Simulation summary

PBE+D3 gives neutral Sb on the P site (site 3 of 3) in Ga5AlP3Sb3 (space group #156) (36-atom cell, from the pure elements) (remark: doubtful: it includes the strain energy of another functional's geometry) an E_f of 0.36 eV.

DFT (PBEsol) predicts that a neutral In vacancy (next to 2 Ag and 2 As) in Ag2In2AsBr (space group #31) (24-atom cell, from the pure elements) (remark: doubtful) has an E_f of 0.38 eV.

r2SCAN+D3(BJ) gives a neutral Y vacancy (site 1 of 2) in cubic Y2O3 (40-atom cell, O-rich) an E_f of 5.41 eV.

DFT (PBEsol) predicts that a neutral O vacancy (site 2 of 6) in SiCO4 (space group #3) (36-atom cell, from the pure elements) has an E_f of 4.50 eV.

PET-OMat-S (machine-learned potential) gives a neutral F vacancy in alpha-AlF3 (space group R-3c) (32-atom cell, Al-rich) an E_f of 2.15 eV.

optB86b-vdW gives a neutral Si vacancy (next to 1 Si and 3 Sn) in Si4Ge3Sn (space group #156) (32-atom cell, from the pure elements) (remark: doubtful: it includes the strain energy of another functional's geometry) an E_f of 0.66 eV.

SevenNet-0 (machine-learned potential) gives a neutral P vacancy (next to 3 P and 1 Ta) in TaP4 (space group #15) (30-atom cell, Ta-rich) an E_f of 0.76 eV.

SevenNet-0 (machine-learned potential) predicts that a neutral Ga vacancy (site 1 of 2) in Ga3AlAs4 (space group Amm2) (32-atom cell, from the pure elements) has an E_f of 2.09 eV.

PET-OMat-S (machine-learned potential) predicts that neutral Os on the Si site in B20 OsSi (32-atom cell, Si-rich) has an E_f of 3.84 eV.

r2SCAN meta-GGA gives a neutral Ti vacancy (site 1 of 2) in Ti3CN2 (space group #71) (30-atom cell, from the pure elements) (remark: doubtful: it includes the strain energy of another functional's geometry) an E_f of 4.59 eV.

DFT (PBEsol) gives neutral In on the Ga site in In2GaNAs2 (space group #156) (24-atom cell, from the pure elements) an E_f of 0.79 eV.

DFT (PBE) gives a neutral Si vacancy (next to 2 Co, 2 Ni and 6 Si) in CoNi3Si8 (space group #65) (24-atom cell, from the pure elements) an E_f of 1.51 eV.

MACE-MPA-0+D3(BJ) (machine-learned potential) predicts that a neutral Cl vacancy in RbNiCl3 (space group #194) (30-atom cell, from the pure elements) has an E_f of 1.98 eV.

r2SCAN meta-GGA predicts that neutral O at an interstitial site in B3 ZrC (32-atom cell, C-rich) has an E_f of -2.00 eV.

MACE-MPA-0 (machine-learned potential) predicts that a neutral Se vacancy in a sheet of WSeTe (36-atom cell, from the pure elements) has an E_f of 2.48 eV.

revTPSS gives a neutral Ge vacancy in Zr3Ge3N8 (space group #146) (28-atom cell, from the pure elements) (remark: doubtful: it includes the strain energy of another functional's geometry) an E_f of 5.96 eV.